Computed values

Crystal & Space group & System & Functional & Remark & Result \\
\hline
indium nitride (InN) & - & lithium incorporated on the indium sublattice (Li_In) & DD-RSH-CAM + a hydrogenic model with r2SCAN's band mass & an unsure finite-size correction; this method missed its lab check & (+1/+2) charge transition level above the VBM 0.66 eV; (+1/+2) charge transition level below the CBM 0.02 eV; (0/+1) charge transition level above the VBM 0.68 eV; (0/+1) charge transition level below the CBM 0.00 eV \\
monoclinic HfO2 & P21/c & Al on Hf's site next to S on O's site, charge 0, spin 1/2, on the O site with 3 Hf at a mean 2.08 Å, about C1 symmetry, nucleus: Hf with 6 O at 2.04 to 2.24 Å and 1 S at 2.71 Å, 2.71 Å from the atom with the most spin & r2SCAN on HSE06 geometries & this charge is never the stable one; the isotropic part lacks core polarization & A_iso(¹⁷⁷Hf) 37.5 MHz; ¹⁷⁷Hf anisotropic hyperfine parameter b (A∥ = a + 2b) 7.55 MHz \\
amorphous gallium zinc oxide with an atomic Ga:Zn ratio of 1:5 & - & O atom (bonded to 2 Ga and 1 Zn at 1.83 to 2.01 Å), sample 4, generated by quenching, no defect introduced & HSE06 on r2SCAN geometries & such values missed their lab check; a learned potential made the glass & oxygen-17 quadrupolar coupling C_Q 5.26 MHz \\
a-In–Ga–Zn–O with cation ratio In:Ga:Zn = 1:1:4 & - & Zn atom (bonded to 4 O; 2.87 Å from the defect) at interstitial H (charge -1; as a hydroxyl; nearest metals Zn at 2.3 Å, Zn at 2.5 Å, Zn at 2.5 Å, Zn at 2.6 Å and Zn at 2.9 Å) & LAK on r2SCAN geometries & such values missed their lab check; a learned potential made the glass; metals trap two of the electrons, and in HSE06 such forms are almost never as stable as charge +1; includes a lasting rearrangement of the glass & C_Q(⁶⁷Zn) 18.6 MHz \\
Ta(N(CH3)2)5(NH3) adsorbed on N-terminated ε-TaN(10-11) & - & - & rev-vdW-DF2 & some starts fell apart, so it may be short-lived & intramolecular C–H bond length of the adsorbed species 1.18 angstrom \\
a-In–Ga–Zn–O with cation ratio In:Ga:Zn = 5:1:6 & - & In atom (bonded to 5 O; 2.95 Å from the defect) at interstitial H (charge +1; as a hydroxyl; nearest metals Zn at 2.4 Å, Ga at 2.5 Å, In at 2.7 Å, In at 2.7 Å and In at 3.0 Å) & r2SCAN & such values missed their lab check, which had only other elements; a learned potential made the glass; includes a lasting rearrangement of the glass & ¹¹⁵In NQCC (C_Q) 263 MHz; electric-field-gradient (EFG) asymmetry η 0.78 \\
decomposition of surface-bound SiCl2F2 to surface-bound SiClF2 and Cl on Si-terminated ZrSi2(021) (c < a < b) & - & - & RPBE//rev-vdW-DF2 & DFT didn't follow the whole path; the reactant is unbound in this method, so this means little & Ea from the adsorbed reactant 0.59 eV \\
V_O with added F near the a-Al2O3/a-SiO2 interface & - & d_int = 0.5 Å (in a-SiO2, from interface #1) & TASK & one site in one model; shallow levels aren't counted; includes a wider rearrangement of the stack & stable charge state at the a-Al2O3 VBM 1 e; thermodynamically stable charge state for EF at the a-Al2O3 CBM -1 e \\
indium phosphide (InP) & - & oxygen incorporated on the phosphorus sublattice paired with cadmium incorporated on the indium sublattice (O_P–Cd_In), minimum-energy configuration at every charge state & r2SCAN & - & V_rel (q = 0) -15.9 Å3; dE_f/dε for biaxial strain in the (001) plane, tension positive, q = 0 61 meV/%; strain derivative of the defect formation energy for uniaxial stress along [110] (tensile strain positive), charge state 0, minimum over defect orientations 16 meV/%; highest slope of formation energy vs. tensile strain among defect orientations, uniaxial stress along [110], charge 0 45 meV/% \\
bare wurtzite ZnO(10-10) & - & recoil ejection of O from the surface, kick 50° from the outward normal at a random open azimuth to the O atom, which has 3 O-Zn bonds to the surface and is outermost, 1.34 nm² cell at 0 K, one trajectory after a recoil of 9.661 eV & r2SCAN molecular dynamics & may be off, as the trajectory didn't conserve energy well & peak magnitude of the restoring force acting on the O recoil 3.32 eV/Å; outward z-displacement of O at max. force 1.14 angstrom; trajectory angle to the surface normal upon detachment of the oxygen 70 degrees; surface-parallel component of the O kinetic energy at escape 2.71 eV; substrate kinetic energy as the oxygen atom escapes from the surface 0.49 eV; maximum displacement magnitude among slab atoms when the O recoil has just cleared the surface 0.27 angstrom \\
(0001)-oriented β-Si3N4 with 6.0 NH2 and 6.0 NH surface species per nm² & - & band of the N-H stretch of hydrogen-bonded NH2 bonded to Si (the higher in wavenumber of 2 such; one mode per cell) at the reacting site after the step N-Hf(NH2)(NMe2)2* + NH3 → N-Hf(NH2)2(NMe2)* + HNMe2 (earlier: Hf(NMe2)4 binds at N-H and loses NMe2 as HNMe2, then NH3 replaces the grafted group's NMe2 with NH2, releasing HNMe2), 1.5 nm² per periodic cell & rev-vdW-DF2 & not checked against measurements; the product may have lower forms & surface-normal component of the infrared intensity per cell 14 km/mol \\
SiH3Cl* → SiH2Cl* + H* over Si-terminated NbSi2(10-12) in the presence of 7.8 CH3O per nm² & - & slab cell with a surface area of 1.53 nm² & harmonic transition-state theory on RPBE//rev-vdW-DF2 & the surface itself rearranges; the layer rearranges into a higher form than its reference, and a lower one may exist; the barrier may be far too high, as the top wasn't joined to the reactant; no saddle, as the path falls straight to the products & log10(k_rev/s⁻¹) at 300 °C, per site at unit coverages 6.0; common logarithm of the reaction probability per surface collision from the gas phase at 300 °C, layer blocking not included -21.6 \\
amorphous gallium zinc oxide with an atomic Ga:Zn ratio of 5:1 & - & Zn atom (bonded to 4 O and 1 H; to 5 O without the defect; 2.11 Å from the defect) at an O vacancy holding one H (charge +1; as H on metal; the missing O was bonded to 2 Ga and 1 Zn; nearest metals Ga at 1.6 Å, Zn at 2.3 Å, Ga at 2.8 Å, Ga at 2.8 Å and Ga at 3.2 Å) & r2SCAN & not checked against measurements; a learned potential made the glass; without the cell's charged background, about 0.2 eV higher per unit of positive charge; with the core hole its sign may differ & initial-state Zn 1s binding energy relative to the average for zinc in the defect-free film 0.35 eV; ΔEB(Zn 1s, initial state) with respect to the same site in the defect-free cell 0.56 eV \\
bare (100)-oriented silicon surface with asymmetric dimers in a primitive (2×2) pattern & - & surface Si atom (bonded to 3 Si, and to Si of the adsorbate; 0.4 Å below the adsorbate-free surface's top heavy atom) beside reacted SiH2(NEt2)2 (split into C4H12NSi (on Si) and C4H10N (on Si)), θ = 0.42 nm⁻² & HSE06 ΔSCF on r2SCAN+rVV10 geometries & its lab check passed, but had no case like this; other products may be lower & Si 2p3/2 BE (vs. E_vac of the adsorbate-free surface, one-point calibration to experiment) 104.43 eV; XPS chemical shift of Si 2p3/2 from the substrate component 0.13 eV \\
(10-10) LaCl3 & - & reaction La* + 3 Cl* + 2 CH3SH(g) → La vacancy + LaCl(SCH3)2(g) + 2 HCl(g) at a top La atom (originally bonded to 8 Cl), 1.96 nm² slab cell & r2SCAN+rVV10 & this method missed its lab check on which materials etch & total reaction energy per atom removed 6.63 eV \\
an O vacancy with 2 N in place of 2 O beside it near the interface of orthorhombic HfO2(100) on amorphous SiO2 & - & 0.3 Å into the orthorhombic HfO2 from interface 1 & HSE06 & one site in one model; a metastable level; includes a wider rearrangement of the stack; this method missed its lab check & E(+3/+2) − Ev, orthorhombic HfO2 1.90 eV \\
diamond(100)-(2×1), with one H on each dimer atom, after replacing 1.0 H per nm² by Br & - & 1.01 nm² cell & r2SCAN+rVV10 & this method missed its lab check on level shifts & vacuum level offset between the modified and unmodified surfaces (modified minus unmodified), referenced to the bulk-like region of the slab 0.47 eV \\
rutile (O2Ti) & - & gold incorporated on the titanium sublattice (Au_Ti), spin-polarized, total moment 0 μB at charge state -1 and 1 μB at charge state -2 & DD-r2SCAN & depends on the cell's size; the host also self-traps holes; a lower state was found; such values missed their lab check & emission FWHM at 0 K for hole capture in charge state -2 0.57 eV \\
aluminum nitride (AlN) & - & zinc incorporated on the aluminum sublattice paired with hafnium incorporated on the aluminum sublattice (Zn_Al–Hf_Al), charge 0, atom: Zn with 4 N at 2.01 to 2.06 Å, part of the defect & HSE06 ΔSCF on r2SCAN geometries & such values missed their lab check, which had only other elements & Zn 2p core-level shift with respect to Zn_Al in the -1 charge state 0.63 eV \\
amorphous SiO2 with 1.4 free OH per nm² & - & one impact of a neutral 5 eV F atom, incident along the normal, aimed at a point 0.1 Å from the highest Si atom, on a line that passes 1.28 Å from O at the top and 1.96 Å from H 0.1 Å above the top, slab at 0 K, depths below the host's highest atom, negative above it & r2SCAN molecular dynamics & the total energy wasn't well conserved; one trajectory, not a mean; a learned potential made the glass & slab kinetic energy at 85 fs 2.71 eV; slab kinetic energy at 125.5 fs 2.50 eV; slab kinetic energy at 184.7 fs 2.74 eV; slab kinetic energy at 263.8 fs 3.11 eV; slab kinetic energy at 304.3 fs 2.56 eV; slab kinetic energy at 385.3 fs 2.11 eV \\
cubic O3Y2 & - & zinc incorporated on the yttrium sublattice (Zn_Y), charge +2, spin 3/2, on the Y site with 6 O at a mean 2.28 Å, about C3 symmetry, nucleus: Y with 6 O at 2.22 to 2.33 Å, 2.3 Å from the atom with the most spin, mean of 3 alike & r2SCAN on HSE06 geometries & a lower, rearranged state exists; the ground state is unsure; the isotropic part lacks core polarization & ⁸⁹Y Fermi contact coupling a_iso 2.24 MHz; ⁸⁹Y uniaxial hyperfine constant (A∥ − a_iso)/2 -0.22 MHz \\
(110) ZnF2 & - & reaction Zn(NMe3)* + NMe3(g) → Zn(NMe3)2* at a top Zn atom (originally bonded to 5 F), 1.65 nm² slab cell & RPBE//r2SCAN+rVV10 & not checked against measurements; a state may be metastable & ΔE_rxn for the ligand-uptake step 0.45 eV \\
the transition state of the gas-phase abstraction WO2Cl2 + SiCl3 → WO2Cl + SiCl4 & - & doublet path & ωB97X-D3(BJ) & - & imaginary frequency magnitude 50 1/cm; W–Si distance for the extra bond between the two reactants 2.78 angstrom; Mayer bond order of the additional W–Si bond between the two reactants 0.42; Hirshfeld charge of the first reactant fragment -0.13 e; fragment spin population of reactant 1 0.67 \\
uncovered (0001) face of ruthenium & - & band of the C-H stretch of CH3 bonded to N (the highest in wavenumber of 3 such; 2 modes per cell) at the reacting site after the step SiMe3* → SiMe2* + Me* (earlier: SiMe3(NMe2) dissociates at its bond to NMe2), 1.0 nm² per periodic cell & r2SCAN+rVV10 & such values missed their lab check in r2SCAN+rVV10; the product may have lower forms & ω_harm (intensity-weighted mean) 2973 1/cm; anharmonic vibrational frequency in the Morse approximation 2825 1/cm; harmonic band position after H → D exchange 2179 1/cm \\